Relaxed structures from a DFT study of Ti on Ga's site at the As core of the 30° Shockley partial in GaAs (F-43m)

They can include metastable forms and reference structures, such as a clean host or a free molecule. Learned potentials proposed many of the starting structures, and made any amorphous part.

The defect in the dipole's cell (As288Ga287Ti, net moment 1 μB), relaxed in r2SCAN:
576
Lattice="21.4436 -19.6645 0.9696 20.3312 19.6645 -0.8532 0 0 16.0337" pbc="T T T"
As 12.494 9.408 -0.361
Ga 28.692 10.21 -0.269
As 17.197 6.136 -0.184
Ga 19.517 6.943 -0.15
Ga 26.449 6.92 -0.201
As 19.487 9.395 -0.162
As 26.405 9.367 -0.201
Ga 14.829 10.216 -0.233
Ga 21.803 10.207 -0.155
As 14.854 12.677 -0.205
As 21.911 2.847 -0.072
Ga 17.265 3.686 -0.119
Ga 24.216 3.663 -0.097
As 24.144 6.113 -0.149
As 21.802 12.661 -0.12
Ga 17.186 13.488 -0.13
Ga 24.111 13.477 -0.145
As 24.138 15.931 -0.073
Ga 15.225 0.423 0.049
Ga 22.026 0.396 0.045
As 17.252 15.944 -0.045
Ga 19.582 16.778 -0.018
As 12.98 -0.44 0.135
Ga 26.863 -2.858 0.236
Ga 13.004 -2.894 0.278
Ti 10.719 -6.369 0.436
As 31.644 -3.585 0.395
Ga 31.623 -6.066 0.495
As 10.794 -3.904 0.457
As 8.317 -7.026 0.648
Ga 6.101 -2.902 0.721
Ga 34 -2.806 0.862
As 6.142 -0.428 0.859
Ga 3.904 0.442 0.968
As 41.225 -0.423 1.1
Ga 38.935 0.412 1.161
As 4.22 2.885 1.204
As 34.163 -0.364 1.28
Ga 6.582 3.687 1.267
As 6.637 6.144 1.369
Ga 34.489 3.748 1.506
As 34.525 6.191 1.536
Ga 8.981 6.931 1.556
Ga 11.328 10.256 1.617
As 11.426 2.807 1.681
As 32.19 2.995 1.677
As 13.688 6.131 1.721
Ga 29.907 6.992 1.678
As 29.886 9.429 1.703
As 9.586 -0.635 1.755
Ga 13.742 3.674 1.796
As 27.62 6.13 1.794
Ga 16.017 6.946 1.806
As 15.999 9.402 1.785
As 22.953 9.384 1.847
Ga 18.325 10.213 1.84
Ga 25.261 10.194 1.814
As 18.433 2.856 1.909
As 25.382 2.853 1.912
Ga 20.745 3.669 1.921
Ga 27.679 3.675 1.853
As 20.677 6.121 1.863
Ga 22.989 6.931 1.856
As 25.222 12.645 1.858
As 18.337 12.669 1.876
Ga 20.656 13.487 1.896
As 23.22 -0.421 2.047
As 30.043 -0.408 1.955
Ga 25.521 0.401 2.009
As 20.709 15.943 1.979
Ga 23.025 16.774 1.961
As 16.279 -0.415 2.111
Ga 11.767 0.392 2.071
Ga 18.577 0.408 2.068
As 18.73 -16.788 2.209
Ga 21.042 -15.957 2.176
As 21.045 -3.686 2.188
Ga 16.413 -2.868 2.214
Ga 23.357 -2.872 2.191
As 21.106 -13.502 2.25
Ga 16.497 -12.668 2.311
Ga 23.426 -12.684 2.26
As 16.501 -10.218 2.332
As 23.45 -10.228 2.288
Ga 18.811 -9.405 2.288
Ga 25.774 -9.414 2.331
As 18.792 -6.953 2.269
As 25.769 -6.957 2.305
Ga 14.157 -6.153 2.344
Ga 21.103 -6.138 2.254
As 14.119 -3.699 2.301
As 28.053 -3.679 2.284
Ga 30.374 -2.821 2.321
Ga 28.094 -6.134 2.377
Ga 9.561 -3.029 2.396
Ga 32.17 0.655 2.379
As 30.449 -10.257 2.483
Ga 11.874 -9.443 2.488
As 11.858 -7 2.548
As 32.793 -6.933 2.535
Ga 7.179 -6.207 2.65
As 7.249 -3.762 2.671
Ga 7.497 0.409 2.746
Ga 35.135 -6.149 2.758
As 35.191 -3.691 2.844
Ga 37.547 -2.889 2.938
As 2.834 -0.425 2.976
Ga 0.549 0.42 3.037
As 37.791 -0.436 3.147
Ga 35.508 0.367 3.244
As 7.798 2.825 3.259
As 35.617 2.856 3.46
Ga 10.17 3.587 3.607
As 10.163 6.073 3.593
Ga 33.38 6.979 3.566
As 12.494 9.407 3.649
Ga 31.084 3.844 3.693
As 31.049 6.258 3.684
Ga 12.492 6.932 3.699
Ga 28.732 10.223 3.726
As 14.926 2.854 3.844
As 28.841 2.859 3.844
As 17.188 6.125 3.826
Ga 26.463 6.945 3.804
As 19.485 9.392 3.847
As 26.428 9.397 3.804
Ga 14.826 10.221 3.777
As 14.845 12.684 3.807
As 21.917 2.852 3.934
Ga 17.253 3.671 3.894
Ga 24.22 3.669 3.91
As 24.158 6.122 3.857
Ga 19.51 6.937 3.86
Ga 21.802 10.207 3.856
As 21.8 12.665 3.895
Ga 17.177 13.489 3.884
Ga 24.107 13.487 3.876
As 24.179 15.946 3.934
Ga 22.062 0.402 4.042
Ga 28.914 0.379 3.981
As 17.234 15.944 3.976
Ga 19.562 16.775 3.997
As 19.768 -0.418 4.062
As 26.628 -0.423 4.058
Ga 15.057 0.41 4.084
As 22.184 -16.783 4.173
Ga 17.578 -15.963 4.231
Ga 24.513 -15.952 4.184
As 17.581 -3.69 4.214
As 24.532 -3.693 4.218
Ga 19.882 -2.869 4.183
As 12.733 -0.436 4.195
As 17.639 -13.504 4.297
As 24.584 -13.497 4.268
Ga 19.949 -12.684 4.263
Ga 26.916 -12.684 4.331
As 19.965 -10.227 4.289
As 26.951 -10.223 4.35
Ga 15.347 -9.413 4.348
Ga 22.282 -9.411 4.288
As 15.329 -6.964 4.332
As 22.268 -6.957 4.268
Ga 17.634 -6.142 4.274
Ga 24.588 -6.145 4.293
Ga 12.94 -2.885 4.295
Ga 26.85 -2.867 4.253
As 13.051 -10.253 4.449
As 29.3 -6.933 4.408
As 31.661 -3.583 4.4
Ga 29.285 -9.406 4.459
Ga 10.664 -6.14 4.52
Ga 31.63 -6.065 4.5
As 10.637 -3.662 4.499
As 8.374 -6.992 4.617
Ga 6.169 -2.902 4.723
As 6.416 -0.438 4.818
Ga 34.041 -2.844 4.855
Ga 4.09 0.417 4.939
Ga 32.257 0.648 4.861
As 41.153 -0.424 5.13
Ga 38.866 0.415 5.203
As 4.249 2.874 5.202
As 34.381 -0.431 5.276
Ga 6.597 3.677 5.259
As 6.647 6.138 5.364
Ga 34.512 3.748 5.487
As 34.537 6.188 5.548
As 32.229 2.973 5.641
Ga 8.986 6.931 5.557
Ga 11.328 10.258 5.625
As 11.385 2.787 5.712
As 13.676 6.114 5.734
Ga 29.902 7.003 5.714
As 29.887 9.44 5.72
Ga 13.723 3.651 5.814
Ga 27.671 3.682 5.83
As 27.616 6.137 5.802
Ga 16.008 6.936 5.814
As 15.995 9.395 5.792
Ga 18.322 10.207 5.848
Ga 25.266 10.196 5.819
As 30.244 -0.352 5.949
As 18.439 2.857 5.915
As 25.375 2.854 5.921
Ga 20.75 3.67 5.927
As 20.681 6.122 5.87
Ga 22.993 6.933 5.86
As 22.957 9.385 5.854
As 25.25 12.646 5.858
As 18.336 12.664 5.883
Ga 20.653 13.487 5.905
Ga 18.595 0.407 6.039
Ga 25.484 0.401 6.048
As 20.716 15.943 5.977
Ga 23.032 16.782 5.954
As 16.303 -0.421 6.057
As 23.194 -0.424 6.075
As 18.716 -16.786 6.221
Ga 21.032 -15.955 6.187
As 21.042 -3.687 6.202
Ga 16.412 -2.874 6.205
Ga 23.353 -2.873 6.203
As 21.102 -13.5 6.26
Ga 16.504 -12.667 6.318
Ga 23.421 -12.677 6.27
As 16.504 -10.217 6.345
As 23.451 -10.221 6.295
Ga 18.812 -9.405 6.299
Ga 25.777 -9.407 6.342
As 18.79 -6.953 6.282
As 25.778 -6.948 6.312
Ga 14.159 -6.162 6.337
Ga 21.102 -6.14 6.265
As 14.12 -3.709 6.279
As 28.077 -3.659 6.288
Ga 30.402 -2.784 6.319
Ga 11.625 0.386 6.268
Ga 11.874 -9.449 6.446
As 11.865 -7.008 6.449
Ga 28.106 -6.121 6.383
As 30.451 -10.258 6.489
As 32.789 -6.931 6.546
Ga 7.22 -6.214 6.644
Ga 9.52 -3.004 6.621
As 7.223 -3.773 6.718
Ga 35.129 -6.146 6.778
As 35.175 -3.687 6.88
As 2.871 -0.416 6.916
Ga 7.349 0.437 6.947
Ga 37.527 -2.877 6.96
Ga 0.581 0.422 6.993
As 37.707 -0.418 7.203
As 9.515 -0.611 7.252
Ga 35.412 0.443 7.336
As 7.758 2.856 7.288
As 35.601 2.9 7.484
Ga 10.148 3.606 7.629
As 10.154 6.085 7.604
Ga 33.372 6.991 7.569
Ga 31.086 3.728 7.678
As 31.07 6.18 7.681
Ga 12.488 6.936 7.707
As 12.493 9.409 7.656
Ga 28.722 10.224 7.736
As 28.814 2.885 7.841
As 17.195 6.133 7.833
Ga 26.457 6.936 7.815
As 26.425 9.387 7.812
Ga 14.828 10.216 7.785
As 14.852 12.677 7.813
Ga 29.001 0.44 7.913
As 14.949 2.853 7.85
As 21.914 2.851 7.945
Ga 17.262 3.682 7.898
Ga 24.219 3.669 7.92
As 24.151 6.121 7.867
Ga 19.516 6.941 7.867
As 19.487 9.394 7.855
Ga 21.804 10.207 7.863
As 21.802 12.662 7.9
Ga 17.183 13.489 7.889
Ga 24.111 13.478 7.874
As 24.136 15.932 7.945
As 26.701 -0.41 8.033
As 17.251 15.944 7.973
Ga 19.582 16.779 8
As 19.725 -0.416 8.08
Ga 15.215 0.414 8.066
Ga 22.027 0.399 8.061
As 22.192 -16.783 8.172
Ga 17.579 -15.959 8.248
Ga 24.521 -15.955 8.182
As 17.564 -3.685 8.223
As 24.544 -3.684 8.224
Ga 19.869 -2.867 8.192
As 12.97 -0.456 8.154
As 17.639 -13.501 8.309
As 24.588 -13.499 8.267
Ga 19.95 -12.682 8.274
Ga 26.922 -12.695 8.333
As 19.97 -10.226 8.298
Ga 22.286 -9.409 8.297
As 15.317 -6.959 8.339
As 22.278 -6.954 8.273
Ga 17.623 -6.138 8.283
Ga 24.597 -6.139 8.299
Ga 12.987 -2.917 8.298
Ga 26.863 -2.858 8.253
As 13.03 -10.224 8.449
As 26.952 -10.23 8.356
Ga 15.338 -9.412 8.358
As 29.295 -6.936 8.417
As 31.644 -3.585 8.412
Ga 29.284 -9.41 8.466
Ga 10.725 -6.303 8.479
Ga 31.623 -6.066 8.512
As 10.756 -3.894 8.486
As 8.388 -7.006 8.621
Ga 6.099 -2.9 8.739
Ga 34 -2.806 8.879
As 6.14 -0.425 8.877
Ga 3.902 0.444 8.985
As 41.225 -0.423 9.118
Ga 38.935 0.412 9.178
As 4.22 2.886 9.221
As 34.162 -0.364 9.298
Ga 6.581 3.689 9.284
As 6.636 6.146 9.385
Ga 34.49 3.747 9.525
As 34.527 6.189 9.555
Ga 8.981 6.932 9.573
Ga 11.327 10.256 9.634
As 11.428 2.811 9.697
As 32.19 2.997 9.695
As 13.689 6.132 9.737
Ga 29.909 6.997 9.693
As 29.891 9.436 9.717
As 9.583 -0.619 9.777
Ga 13.744 3.677 9.812
As 27.623 6.135 9.81
Ga 16.017 6.947 9.822
As 16 9.403 9.802
Ga 25.271 10.202 9.826
As 18.434 2.858 9.926
As 25.384 2.856 9.928
Ga 20.747 3.671 9.937
Ga 27.681 3.678 9.868
As 20.68 6.124 9.88
Ga 22.993 6.936 9.872
As 22.961 9.389 9.863
Ga 18.325 10.214 9.857
As 18.337 12.67 9.894
As 25.262 12.653 9.858
Ga 20.656 13.488 9.914
As 30.044 -0.408 9.972
Ga 25.522 0.403 10.026
As 20.71 15.943 9.997
Ga 23.026 16.775 9.978
As 16.28 -0.414 10.127
As 23.222 -0.419 10.063
Ga 11.767 0.398 10.088
Ga 18.578 0.41 10.084
As 18.73 -16.788 10.226
Ga 21.042 -15.957 10.193
As 21.048 -3.685 10.203
Ga 16.413 -2.867 10.228
Ga 23.359 -2.87 10.206
As 21.107 -13.502 10.268
Ga 16.499 -12.67 10.328
Ga 23.426 -12.684 10.277
As 16.504 -10.22 10.349
As 23.45 -10.228 10.305
Ga 18.813 -9.406 10.304
Ga 25.775 -9.414 10.348
As 18.803 -6.953 10.278
As 25.769 -6.957 10.321
Ga 21.111 -6.137 10.267
As 14.12 -3.701 10.316
As 28.053 -3.678 10.301
Ga 30.374 -2.82 10.338
Ga 14.163 -6.155 10.354
Ga 28.094 -6.134 10.394
Ga 9.556 -3.007 10.417
Ga 32.17 0.656 10.396
As 30.449 -10.257 10.5
Ga 11.876 -9.441 10.483
As 11.869 -6.999 10.483
As 32.792 -6.933 10.553
Ga 7.234 -6.201 10.643
As 7.251 -3.755 10.688
Ga 35.133 -6.148 10.775
Ga 7.495 0.415 10.764
As 35.19 -3.691 10.861
Ga 37.546 -2.888 10.956
As 2.833 -0.424 10.994
Ga 0.549 0.421 11.055
As 37.79 -0.435 11.165
Ga 35.508 0.368 11.263
As 7.796 2.829 11.276
As 35.617 2.857 11.48
Ga 10.17 3.589 11.623
As 10.164 6.074 11.61
Ga 33.379 6.989 11.58
Ga 31.084 3.85 11.71
As 31.049 6.265 11.702
Ga 12.492 6.933 11.715
As 12.494 9.407 11.666
Ga 28.738 10.228 11.742
As 17.19 6.127 11.843
Ga 26.466 6.948 11.82
As 26.434 9.4 11.819
Ga 14.826 10.222 11.794
As 14.845 12.684 11.824
As 14.929 2.857 11.86
As 28.842 2.861 11.86
Ga 17.255 3.673 11.91
Ga 24.222 3.671 11.926
As 24.16 6.125 11.873
Ga 19.512 6.939 11.876
As 19.489 9.394 11.862
Ga 21.806 10.209 11.87
As 21.813 12.666 11.905
Ga 17.177 13.489 11.9
Ga 24.126 13.487 11.877
Ga 28.914 0.381 11.997
As 21.92 2.855 11.95
As 17.234 15.945 11.993
As 24.183 15.946 11.95
Ga 19.562 16.776 12.014
As 19.771 -0.415 12.078
As 26.629 -0.422 12.074
Ga 15.061 0.413 12.1
Ga 22.065 0.404 12.058
As 22.184 -16.782 12.191
Ga 17.578 -15.963 12.249
Ga 24.513 -15.952 12.202
As 17.586 -3.687 12.228
As 24.533 -3.692 12.235
Ga 19.886 -2.866 12.198
As 12.736 -0.432 12.209
As 17.639 -13.504 12.316
As 24.584 -13.497 12.285
Ga 19.949 -12.683 12.28
Ga 26.916 -12.684 12.349
As 19.966 -10.226 12.307
Ga 22.282 -9.41 12.305
As 15.36 -6.962 12.326
As 22.268 -6.956 12.285
Ga 17.655 -6.138 12.281
Ga 24.588 -6.145 12.31
Ga 12.946 -2.88 12.308
Ga 26.85 -2.866 12.269
As 26.95 -10.222 12.367
Ga 15.353 -9.41 12.365
As 29.299 -6.933 12.425
As 31.66 -3.583 12.417
As 13.051 -10.238 12.455
Ga 29.285 -9.406 12.476
Ga 10.682 -6.134 12.456
Ga 31.629 -6.065 12.518
As 10.641 -3.655 12.503
As 8.392 -6.988 12.629
Ga 6.174 -2.905 12.744
As 6.417 -0.439 12.835
Ga 34.04 -2.844 12.872
Ga 32.256 0.651 12.879
Ga 4.091 0.416 12.956
As 41.153 -0.424 13.147
Ga 38.866 0.416 13.221
As 4.249 2.873 13.219
As 34.38 -0.431 13.293
Ga 6.596 3.678 13.277
As 6.647 6.139 13.382
Ga 34.51 3.755 13.504
As 34.534 6.197 13.565
Ga 8.987 6.931 13.574
Ga 11.328 10.258 13.642
As 11.386 2.789 13.728
As 32.228 2.976 13.658
Ga 29.904 7.015 13.733
As 29.887 9.455 13.744
Ga 13.725 3.653 13.83
Ga 27.672 3.684 13.847
As 13.677 6.116 13.75
As 27.619 6.14 13.819
Ga 16.01 6.937 13.83
As 15.997 9.396 13.808
Ga 25.268 10.193 13.835
As 18.441 2.86 13.932
As 25.377 2.855 13.937
Ga 20.752 3.672 13.944
As 20.681 6.123 13.886
Ga 22.993 6.933 13.876
As 22.958 9.386 13.87
Ga 18.324 10.208 13.863
As 25.251 12.644 13.869
As 18.34 12.664 13.897
Ga 20.66 13.486 13.916
As 30.244 -0.351 13.966
As 20.717 15.943 13.993
Ga 23.033 16.78 13.971
As 16.309 -0.415 14.073
As 23.195 -0.423 14.091
Ga 18.599 0.411 14.055
Ga 25.485 0.402 14.064
As 18.716 -16.786 14.239
Ga 21.032 -15.955 14.205
As 21.043 -3.686 14.219
Ga 16.422 -2.866 14.22
Ga 23.354 -2.872 14.22
As 21.101 -13.499 14.278
Ga 16.503 -12.664 14.335
Ga 23.421 -12.676 14.288
As 23.451 -10.22 14.313
Ga 18.812 -9.403 14.317
As 18.791 -6.951 14.3
As 25.777 -6.948 14.33
Ga 14.211 -6.151 14.322
Ga 21.103 -6.139 14.284
As 14.132 -3.698 14.291
As 28.076 -3.659 14.305
Ga 30.402 -2.783 14.336
Ga 11.629 0.389 14.282
As 16.504 -10.215 14.364
Ga 25.777 -9.406 14.359
As 11.924 -6.977 14.367
Ga 28.105 -6.12 14.401
As 30.451 -10.258 14.506
Ga 11.88 -9.431 14.457
As 32.789 -6.932 14.563
Ga 9.534 -3.007 14.637
Ga 7.221 -6.217 14.66
As 7.234 -3.776 14.738
Ga 35.129 -6.146 14.795
As 35.175 -3.687 14.897
As 2.872 -0.417 14.933
Ga 37.526 -2.877 14.976
Ga 0.582 0.421 15.01
Ga 7.351 0.436 14.963
As 37.707 -0.417 15.22
As 9.519 -0.613 15.267
As 7.758 2.855 15.304
Ga 35.411 0.445 15.352
As 35.6 2.903 15.499
Ga 10.148 3.605 15.646
As 10.154 6.084 15.621
Ga 33.369 7.004 15.586
Ga 31.086 3.731 15.694
As 31.069 6.184 15.698
Ga 12.488 6.935 15.724
Ga 29.001 0.441 15.93
As 14.952 2.859 15.866
As 28.814 2.885 15.858
As 19.725 -0.417 16.097
As 26.701 -0.41 16.05
As 22.193 -16.783 16.189
Ga 24.522 -15.955 16.199
As 17.564 -3.684 16.241
As 24.543 -3.684 16.241
Ga 19.868 -2.867 16.209
Ga 17.579 -15.958 16.264
As 17.638 -13.5 16.326
As 24.588 -13.5 16.284
Ga 19.949 -12.681 16.291
As 19.969 -10.225 16.316
Ga 22.285 -9.408 16.315
As 22.274 -6.953 16.293
Ga 17.621 -6.138 16.303
Ga 24.594 -6.139 16.317
Ga 26.922 -12.695 16.35
As 26.952 -10.23 16.373
Ga 15.336 -9.407 16.375
As 15.312 -6.955 16.357
As 29.295 -6.936 16.434
As 13.024 -10.208 16.47
Ga 29.284 -9.41 16.483
